Calculated properties

| Compound | Space group | Case | experimental value | Theory | Remark | ΔH<sub>f</sub> [eV/atom] |
|---|---|---|---|---|---|---|
| Rb<sub>2</sub>TiCl<sub>4</sub>Br<sub>2</sub> | I4/mmm, no. 139 | - | - | PET-OMat-S (machine-learned potential) | - | -1.88 |
| Sb<sub>2</sub>Te<sub>3</sub> | P-3m1, no. 164 | - | Sb2Te3 (rhombohedral, R-3m): formation enthalpy -56.5 kJ/mol (298 K) | PET-OMAD-S+D3(BJ) (machine-learned potential) | - | -0.10 |
| Ti4Fe2Ir4Pd2Zn3Ga | Fmm2 | - | - | PBEsol | - | -0.61 |
| TaWSe4 | Pmma | sheet, 1 layer | - | HSE06 | doubtful: it includes the strain energy of another functional's geometry | -0.76 |
| Ge<sub>2</sub>Te<sub>2</sub>S | Cmc2<sub>1</sub>, no. 36 | - | - | MACE-MPA-0 (machine-learned potential) | - | -0.14 |
| Mn2Pt3Ni5 | P4/mmm | - | - | MS-B86bl | doubtful: it includes the strain energy of another functional's geometry | -0.13 |
| InAlPAs | Cm, no. 8 | - | - | TM | doubtful: it includes the strain energy of another functional's geometry | -0.30 |
| In<sub>3</sub>AlP<sub>2</sub>SbAs | Cm, no. 8 | - | - | r2SCAN | - | -0.36 |
| vanadium selenide (V<sub>2</sub>Se) | P4/nmm, no. 129 | 2D sheet, 1 layer | - | PET-OMAD-S (machine-learned potential) | doubtful: it includes the strain energy of another functional's geometry | -0.50 |
| CeSbTe | P4/nmm, no. 129 | - | - | SevenNet-0 (machine-learned potential) | - | -1.17 |
| Cd5ZnS5Se | Cm | - | - | PBEsol | - | -0.65 |
| Hf<sub>2</sub>TiSiGe | Cm, no. 8 | - | - | PBEsol | - | -0.68 |